crystal; symmetry; functional; result
Ga4Mn2Hf; I4/mmm; DFT-r2SCAN; "per-atom electron population of the occupied Ga(4p) states 2.4; centre of gravity of the occupied Ga 4p states with respect to the Fermi energy -3.93 eV"
Ga2Ru2La; I4/mmm; DFT-r2SCAN; "per-atom electron population of the occupied La(5d) states 2.0; centre of gravity of the occupied La 5d states with respect to the Fermi energy -2.69 eV; per-atom electron population of the occupied La(4f) states 0.2; centre of gravity of the occupied La 4f states with respect to the Fermi energy -1.71 eV; per-atom electron population of the occupied Ru(4d) states 7.4; centre of gravity of the occupied Ru 4d states with respect to the Fermi energy -2.40 eV"
Ag2Ba2SbP; P-6m2; r²SCAN+rVV10; "per-atom electron population of the occupied Ba(5p) states 6.0; centre of gravity of the occupied Ba 5p states with respect to the top of the valence band -14.07 eV; per-atom electron population of the occupied Ag(4d) states 9.9; centre of gravity of the occupied Ag 4d states with respect to the top of the valence band -5.37 eV; per-atom electron population of the occupied Sb(5s) states 1.7; centre of gravity of the occupied Sb 5s states with respect to the top of the valence band -9.56 eV"
TaGaPbO5; C2/c; DFT-r2SCAN; "per-atom electron population of the occupied Ga(4p) states 0.8; centre of gravity of the occupied Ga 4p states with respect to the top of the valence band -4.19 eV; per-atom electron population of the occupied Ta(5d) states 2.3; centre of gravity of the occupied Ta 5d states with respect to the top of the valence band -4.36 eV; per-atom electron population of the occupied O(2p) states 4.9; centre of gravity of the occupied O 2p states with respect to the top of the valence band -2.93 eV"
Ir2SmGe2; P4/nmm; DFT-r2SCAN; "per-atom electron population of the occupied Sm(5d) states 2.1; centre of gravity of the occupied Sm 5d states with respect to the Fermi energy -2.79 eV; per-atom electron population of the occupied Ir(5d) states 8.1; centre of gravity of the occupied Ir 5d states with respect to the Fermi energy -3.09 eV; per-atom electron population of the occupied Ge(4s) states 1.3; centre of gravity of the occupied Ge 4s states with respect to the Fermi energy -9.60 eV"
Bi4Au2Pd9; P-3m1; DFT-r2SCAN; "per-atom electron population of the occupied Pd(4d) states 9.4; centre of gravity of the occupied Pd 4d states with respect to the Fermi energy -2.60 eV; per-atom electron population of the occupied Au(5d) states 9.7; centre of gravity of the occupied Au 5d states with respect to the Fermi energy -4.39 eV; per-atom electron population of the occupied Bi(6s) states 1.8; centre of gravity of the occupied Bi 6s states with respect to the Fermi energy -11.07 eV"
PtIr2RhLa6; R3; DFT-r2SCAN; "per-atom electron population of the occupied La(5d) states 2.0; centre of gravity of the occupied La 5d states with respect to the Fermi energy -2.34 eV; per-atom electron population of the occupied La(4f) states 0.2; centre of gravity of the occupied La 4f states with respect to the Fermi energy -2.31 eV; per-atom electron population of the occupied Rh(4d) states 8.4; centre of gravity of the occupied Rh 4d states with respect to the Fermi energy -2.59 eV"
Cu2C3N3H5I2; P-1; r²SCAN+rVV10; "per-atom electron population of the occupied H(1s) states 0.6; centre of gravity of the occupied H 1s states with respect to the top of the valence band -7.59 eV; per-atom electron population of the occupied I(5p) states 5.5; centre of gravity of the occupied I 5p states with respect to the top of the valence band -2.87 eV"
Bi3O14P3; C2; DFT-r2SCAN; "per-atom electron population of the occupied O(2p) states 4.8; centre of gravity of the occupied O 2p states with respect to the top of the valence band -3.00 eV"
K3HgPb4; Pmmn; DFT-r2SCAN; "per-atom electron population of the occupied K(3p) states 6.0; centre of gravity of the occupied K 3p states with respect to the Fermi energy -15.93 eV; per-atom electron population of the occupied Hg(5d) states 9.9; centre of gravity of the occupied Hg 5d states with respect to the Fermi energy -7.84 eV; per-atom electron population of the occupied Pb(6s) states 1.8; centre of gravity of the occupied Pb 6s states with respect to the Fermi energy -8.72 eV"
stibivanite (VSb2O5); C2/c; r²SCAN+U; "per-atom electron population of the occupied O(2p) states 4.9; centre of gravity of the occupied O 2p states with respect to the top of the valence band -4.03 eV"
Al3ZnPd2Zr3; P-62m; DFT-r2SCAN; "per-atom electron population of the occupied Al(3p) states 2.5; centre of gravity of the occupied Al 3p states with respect to the Fermi energy -3.07 eV"
Pd2Ni2TiZr2As4; Pm; DFT-r2SCAN; "per-atom electron population of the occupied Zr(4d) states 3.1; centre of gravity of the occupied Zr 4d states with respect to the Fermi energy -2.93 eV; per-atom electron population of the occupied Ti(3d) states 2.9; centre of gravity of the occupied Ti 3d states with respect to the Fermi energy -2.30 eV; per-atom electron population of the occupied Ni(3d) states 8.9; centre of gravity of the occupied Ni 3d states with respect to the Fermi energy -2.23 eV"
ScFe4Sb12; Im-3; DFT-r2SCAN; "per-atom electron population of the occupied Sc(3d) states 1.8; centre of gravity of the occupied Sc 3d states with respect to the Fermi energy -1.93 eV; per-atom electron population of the occupied Fe(3d) states 7.0; centre of gravity of the occupied Fe 3d states with respect to the Fermi energy -1.92 eV; per-atom electron population of the occupied Sb(5s) states 1.7; centre of gravity of the occupied Sb 5s states with respect to the Fermi energy -9.43 eV"
Co2LaB2C; I4/mmm; DFT-r2SCAN; "per-atom electron population of the occupied La(5d) states 2.0; centre of gravity of the occupied La 5d states with respect to the Fermi energy -3.42 eV; per-atom electron population of the occupied La(4f) states 0.2; centre of gravity of the occupied La 4f states with respect to the Fermi energy -2.05 eV; per-atom electron population of the occupied Co(3d) states 7.8; centre of gravity of the occupied Co 3d states with respect to the Fermi energy -1.89 eV"
PtAsBr; P42/mmc; r²SCAN+rVV10; "per-atom electron population of the occupied Pt(5d) states 8.7; centre of gravity of the occupied Pt 5d states with respect to the Fermi energy -3.67 eV; per-atom electron population of the occupied As(4s) states 1.7; centre of gravity of the occupied As 4s states with respect to the Fermi energy -11.14 eV; per-atom electron population of the occupied As(4p) states 3.2; centre of gravity of the occupied As 4p states with respect to the Fermi energy -3.90 eV"